DFT results

Task: estimate the r2SCAN+rVV10 result for the reaction Bi (second layer) + Ge (top layer) → Bi (top layer) + Ge (second layer) (direct exchange between the top two layers; the two bonded atoms swap places directly, with no adatom or vacancy to help) on clean Ge(001) 2×1 (in-plane supercell area 2.56 nm²) (remark: not checked against measurements; its electronic state is in doubt; may be too high, as neighbouring dimers tilt alike at a saddle).
Answer: activation barrier 0.79 eV and reverse barrier 1.81 eV

Q: What does RPBE//r2SCAN+rVV10 give for the ligand transfer O* + SiF4 → O-SiF3* + F*, which hands F to a top Y atom (originally bonded to 5 O) on pristine bixbyite Y$_{2}$O$_{3}$(111) surface (1.94 nm² slab cell) (remark: not checked against measurements; the barrier may be largely the molecule's release from another site; the ligand ends on another atom)?
A: The activation barrier (from the adsorbed state) is 0.22 eV, the transition-state energy (relative to the separated reactants) is -1.13 eV and the reverse barrier is 0.88 eV.